Simulation summary

Calculations on tetragonal GST-124 (GeSb<sub>2</sub>Te<sub>4</sub>) [I-4m2] with WC yield an energy of formation of 0.01 eV/atom. Measurements on GeSb2Te4 (phase not stated) find a formation enthalpy of -92 kJ/mol.
With LDA, we obtain for tetragonal MgO<sub>2</sub>Pb [P4mm] (remark: doubtful: it includes the strain energy of another functional's geometry) an energy of formation of -1.90 eV/atom.
Calculations on Zr3TiO6S2 [Pm] with rSCAN (remark: doubtful: it includes the strain energy of another functional's geometry) yield an energy of formation of -3.08 eV/atom.
Calculations on orthorhombic HfO<sub>9</sub>Pb<sub>3</sub>Zr<sub>2</sub> [Cmmm] with BLYP yield an energy of formation of -2.66 eV/atom.
Calculations on trigonal NiSn<sub>2</sub>Zn [P-3m1] with MS2 (remark: doubtful: it includes the strain energy of another functional's geometry) yield an energy of formation of -0.21 eV/atom.
With WC, we obtain for Co3NiSi4 [R3] (remark: doubtful: it includes the strain energy of another functional's geometry) an energy of formation of -0.62 eV/atom.
With MACE-MPA-0 (machine-learned potential), we obtain for SrPdO2 [P4/mmm] an energy of formation of -1.72 eV/atom.
With PBE+D3(BJ), we obtain for rhombohedral AgAsBr<sub>4</sub> [R-3m] an energy of formation of -0.36 eV/atom.
Calculations on AgFeF4 [Cmmm] with PBEsol yield an energy of formation of -1.67 eV/atom.
With PBE, we obtain for cubic NbO<sub>6</sub>SrTlW [F-43m] an energy of formation of -2.27 eV/atom.
Calculations on monoclinic ordered Zr<sub>0.5</sub>Ti<sub>0.5</sub>Si<sub>2</sub> [C2/m] with SevenNet-0 (machine-learned potential) yield an energy of formation of -0.61 eV/atom.
Calculations on monoclinic BiCs<sub>2</sub>O<sub>4</sub>Sb [C2] with PBE yield an energy of formation of -1.41 eV/atom.
Calculations on Cs4Si3S3 [Fmm2] with SCAN (remark: doubtful: it includes the strain energy of another functional's geometry) yield an energy of formation of -0.62 eV/atom.
With PBE, we obtain for monoclinic In<sub>6</sub>Te<sub>7</sub> [P2<sub>1</sub>/m] (remark: doubtful: it includes the strain energy of another functional's geometry) an energy of formation of -0.25 eV/atom.
With vdW-DF-C09, we obtain for tetragonal BiGeS<sub>4</sub>Sb [I-4m2] an energy of formation of -0.35 eV/atom.
Calculations on hexagonal titanium(III) phosphide (TiP) [P6<sub>3</sub>/mmc] with AM05 (remark: doubtful: it includes the strain energy of another functional's geometry) yield an energy of formation of -1.13 eV/atom. In the lab, TiP (P63/mmc) shows a formation enthalpy of -283 kJ/mol (hexagonal, 298 K).
With PBEsol, we obtain for monoclinic Co<sub>2</sub>NiPdSi<sub>8</sub> [C2/m] an energy of formation of -0.50 eV/atom.
With PET-OMat-S (machine-learned potential), we obtain for monoclinic NiPtSi<sub>4</sub>V<sub>2</sub> [Pm] an energy of formation of -0.39 eV/atom.
With PBE, we obtain for orthorhombic F<sub>4</sub>Ni<sub>3</sub>O<sub>2</sub> [Pmn2<sub>1</sub>] (remark: not the ground state) an energy of formation of -1.30 eV/atom.
Calculations on monoclinic Br<sub>8</sub>SbTa [P2/m] with LDA (remark: doubtful: it includes the strain energy of another functional's geometry) yield an energy of formation of -1.02 eV/atom.
Calculations on tetragonal Al<sub>2</sub>LuO<sub>6</sub>Y [I-42m] with r2SCAN yield an energy of formation of -3.56 eV/atom.
Calculations on trigonal BiGeIn<sub>3</sub>Te<sub>7</sub> [P3m1] with r²SCAN+rVV10 (remark: doubtful: it includes the strain energy of another functional's geometry) yield an energy of formation of -0.27 eV/atom.
With PBE, we obtain for orthorhombic zirconium monosilicide (ZrSi) [Cmmm] an energy of formation of -0.56 eV/atom. Measurements on ZrSi (FeB type, Pnma) find a formation enthalpy of -37 kcal/mol (298 K).
With PBEsol, we obtain for cubic InSn [Pm-3m] an energy of formation of 0.02 eV/atom.